Ca11Te9Br4 in C2/m | HSE06 | calculated band gap 2.6 eV